First-principles data

Calculations on parallel bilayer GaSe-type InTe, AbbA BccB to AbbA CaaC sliding pathway (stacking notation starts at the bottom, capitals mark anions) with r2SCAN+rVV10 (remark: not checked against measurements) yield a single-layer 2D elastic constant C11 of 50.5 N/m and a single-layer 2D elastic constant C12 of 13.4 N/m. Calculations on a bilayer of SnSSe (S-Sn-Se from the bottom) on SnSSe (Se-Sn-S from the bottom) sliding from AcB CaB to AcB AbC stacking (sites lettered from the bottom, anions in capitals) with DFT-LDA (remark: not checked against measurements) yield a single-layer 2D elastic constant C11 of 72.2 N/m and a single-layer 2D elastic constant C12 of 17.8 N/m. With DFT-LDA, we obtain for an Te/Te-interfaced GaSe-type Ga2SeTe bilayer, atomic planes Se-Ga-Ga-Te-Te-Ga-Ga-Se from the bottom, sliding AbbA BccB to AbbA CaaC (stacking notation starts at the bottom, capitals mark anions) (remark: not checked against measurements) a single-layer 2D elastic constant C11 of 71.2 N/m and a single-layer 2D elastic constant C12 of 16.0 N/m. Calculations on an antiparallel bilayer of CdI2-type CaCl2 sliding from AbC AcB to AbC BaC stacking (sites lettered from the bottom, anions in capitals) with r2SCAN+rVV10 (remark: not checked against measurements) yield a single-layer 2D elastic constant C11 of 27.6 N/m and a single-layer 2D elastic constant C12 of 5.2 N/m.